Task: estimate the HSE06 result for a Cu_Pt⁰ center in PtCuPS₂ (space group Cmc2₁) (30-atom cell).
Answer: computed widest DOS gap near the Fermi level EF 0.480 eV and computed energy gap between occupied and unoccupied states 0.000 eV

Q: What does GGA-PBEsol give for a Zr_Cu center in stannite-type Cu₂HgSnSe₄ (25% Zr)?
A: The computed widest DOS gap near the Fermi level EF is 0.284 eV and the computed energy gap between occupied and unoccupied states is 0.000 eV.
Measurements on undoped Cu2HgSnSe4 (tetragonal, I-42m) find a band gap of 0.17 eV.

Q: What does r²SCAN+SOC give for a neutral Sc vacancy in Sc4BiSb2 (space group I-42d) (28-atom cell)?
A: The electronic density of states near the Fermi level (within about 0.4 eV) is 0.882 states/eV per atom.

Task: estimate the r²SCAN result for calcium magnesium phosphide (CaMg₅P₄) (space group P3̄m1).
Answer: formation energy per atom -1.0 eV per atom

Task: estimate the r²SCAN result for a V_Ta⁰ center in Ta₂CN (space group P6̄m2) (36-atom cell, from the pure elements).
Answer: defect formation energy 4.1 eV

Q: What does PET-OMat-S (machine-learned potential) give for intermetallic MnFe₂Co (space group Pmm2)?
A: The lowest zone-centre optic mode frequency (negative when imaginary) is 104.1 cm-1.

Q: What does GGA-PBEsol give for a V_N⁰ center (site 3 of 8) in indium gallium aluminum nitride (In₂GaAl₅N₈) (space group Cm) (32-atom cell) (remark: doubtful: the moment doesn't fit the electron count, so bands are partly filled on this k-mesh)?
A: The total magnetization of the cell is 0.765 Bohr magnetons and the largest local magnetic moment (spin contribution) is 0.029 Bohr magnetons.

Q: What does HSE06 give for a neutral Hf vacancy in La2HfZrO7 (space group Imma) (44-atom cell, from the pure elements) (remark: doubtful: it includes the strain energy of another functional's geometry)?
A: The defect formation energy is 18.4 eV.

Q: What does r²SCAN give for a thin film exposing the (111) face of CmPd₃ (about 7 Å thick) (remark: not the ground state)?
A: The work function is 4.0 eV.

Q: What does SCAN+rVV10 give for a Bi_Te center in Mg₂TeCl₂ (space group R3̄m) (1 in 7) (remark: doubtful: the moment doesn't fit the electron count, so bands are partly filled on this k-mesh)?
A: The total magnetization of the cell is 0.556 Bohr magnetons and the largest local magnetic moment (spin contribution) is 0.114 Bohr magnetons.

Q: What does r²SCAN give for the (100) surface of Ta5Mo (space group C2/m) (9.8 Å film)?
A: The electronic density of states near the Fermi level (within about 0.2 eV) is 0.892 states/eV per atom.

Q: What does GGA-PBEsol give for Fe₁₂Ga₂SiGe (space group I4/mmm) (remark: doubtful: differences from other cells or methods may come from unequal k-meshes, smearings or other settings)?
A: The magnetocrystalline anisotropy energy E_MCA (positive favors an easy axis) is -0.002 meV atom⁻¹ and the Ku is -0.032 MJ/m³.

Task: estimate the HSE06 result for a neutral Cr vacancy in ScCrO3 (space group Pnma) (40-atom cell) (remark: not the ground state; doubtful).
Answer: computed widest DOS gap near the Fermi level EF 1.265 eV

Task: estimate the r²SCAN result for a V_Hf⁰ center (site 2 of 2) in a sheet of Hf₂ZrS₄Se₂ (36-atom cell) (remark: doubtful: the moment doesn't fit the electron count, so bands are partly filled on this k-mesh).
Answer: total magnetization of the cell 1 Bohr magnetons and largest local magnetic moment (spin contribution) 0.233 Bohr magnetons

Q: What does r²SCAN give for the (100) intermetallic Rh₂In₂Sn surface (space group P4/mbm) (3.5 Å film)?
A: The electronic density of states near the Fermi level (within about 0.2 eV) is 0.728 states/eV per atom.

Task: estimate the r²SCAN+D3(BJ) result for a sheet of W2Mo3S6Se4 (space group Cm) (2 layers).
Answer: cleavage energy Ecl 0.5 J/m^2

Task: estimate the GGA-PBEsol result for scandium iron ruthenium silicide (Sc₃Fe₂RuSi₃) (space group Amm2).
Answer: atomic volume 14 A^3/atom

Task: estimate the GGA-PBEsol result for intermetallic Ta₈Nb₅ (space group P1̄).
Answer: formation energy per atom 0.0 eV per atom

Q: What does r²SCAN give for the (001) intermetallic TiTa surface (space group P4/nmm) (19.3 Å film)?
A: The average nearest-neighbor distance is 2.808 angstrom, the z_max − z_min of the slab's atomic positions is 17.61 angstrom and the shortest interatomic distance is 2.773 angstrom.

Q: What does r²SCAN give for Fe substituting for Ni in TaNi3 (space group Pm-3n) (1 in 24)?
A: The length of lattice vector a is 4.618 angstrom, the avg. dopant–NN distance (14 neighbors) is 2.679 angstrom and the volume change per atom is 0.538 %.

Task: estimate the MACE-MPA-0 (machine-learned potential) result for intermetallic SrCaNiZn (space group R3m).
Answer: single-crystal elastic constant C44 9.81 GPa, polycrystalline Poisson's ratio ν (Hill average) 0.292, polycrystalline longitudinal elastic wave velocity vl 3.461 km s⁻¹, polycrystalline shear wave velocity 1.875 km s⁻¹ and Debye temperature from elastic constants 201.6 K

Q: What does TM give for GdCu2Si2 (space group I4/mmm)?
A: The magnetic moment is 1.4 μB/atom.

Task: estimate the GGA-PBEsol result for intermetallic WNi₄ (space group I4/m).
Answer: electronic density of states near the Fermi level (within about 0.4 eV) 0.998 states/eV per atom

Task: estimate the GGA-PBEsol result for a Mn_Mo center in beta-MoB₂ (space group R3̄m) (1 in 8).
Answer: ΔE_sub 0.8 eV

Q: What does HSE06 give for a V_O⁰ center in radium yttrium molybdenum oxide (Ra₂YMoO₆) (space group Fm3̄m) (30-atom cell)?
A: The electronic density of states near the Fermi level (within about 0.4 eV) is 0.411 states/eV per atom.

Q: What does GGA-PBEsol give for the (110) intermetallic HfRhCoGa surface (space group F4̄3m) (6.5 Å film)?
A: The work function is 4.4 eV.

Q: What does r²SCAN+SOC give for an In_Ga center (site 2 of 3) in calcium zinc gallium silicide (Ca₂Zn₃Ga₄Si) (space group C222) (1 in 12)?
A: The electronic density of states near the Fermi level (within about 0.4 eV) is 0.232 states/eV per atom.

Task: estimate the LDA result for intermetallic Hf₆MoAl (space group I4/mmm) (remark: doubtful: it includes the strain energy of another functional's geometry).
Answer: formation energy per atom -0.1 eV per atom

Task: estimate the GGA-PBEsol result for a Cu_Fe center in calcium iridium iron germanide (CaIrFeGe₂) (space group I4̄m2) (1 in 5).
Answer: electronic density of states near the Fermi level (within about 0.4 eV) 0.621 states/eV per atom, total magnetization of the cell 0.000 Bohr magnetons and largest local magnetic moment (spin contribution) 0.000 Bohr magnetons

Q: What does LDA give for TiMo₃S₇Se (space group Pm)?
A: The electronic density of states near the Fermi level (within about 0.4 eV) is 0.329 states/eV per atom.

Task: estimate the HSE06 result for an As_S center in magnesium silver titanium sulfide (MgAg₂TiS₄) (space group I4̄) (1 in 16).
Answer: ΔE_sub 2.6 eV

Task: estimate the GGA-PBEsol result for a V_Sb⁰ center in Al₈P₃As₄Sb (space group Pm) (64-atom cell) (remark: doubtful: the moment doesn't fit the electron count, so bands are partly filled on this k-mesh).
Answer: total magnetization of the cell 0.745 Bohr magnetons and largest local magnetic moment (spin contribution) 0.059 Bohr magnetons